- CaPbSeO6 (P312, No. 149): SevenNet-l3i5 (machine-learned potential) single-crystal elastic constant C44 32.08 GPa, Voigt-Reuss-Hill Poisson ratio ν_VRH 0.311, longitudinal sound speed in the polycrystalline material 5.000 km s⁻¹, vt (polycrystal) 2.618 km s⁻¹, Debye temperature derived from elastic moduli 362.7 K
- B1 RbF, +1% uniaxial strain along [001]: WC (remark: doubtful) hole effective mass (harmonic mean over directions) 2.728 m0